First-principles data

α-cristobalite SiO2(101) with 4.9 single silanols per nm², gain peak (mostly the O-H stretch of weakly hydrogen-bonded OH bonded to Si; the lower in wavenumber of 2 such) in the infrared difference spectrum (after less before, reacting groups only, field normal to the surface, 20 cm-1 line width) of the step O-MoOCl3* + H2O → O-MoOCl2(OH)* + HCl (earlier: MoOCl4 binds at O-H and loses Cl as HCl), 1.6 nm² cell | r2SCAN+rVV10 (remark: such values missed their lab check in r2SCAN+rVV10; the product may have lower forms) | harmonic vibrational frequency 3660 cm-1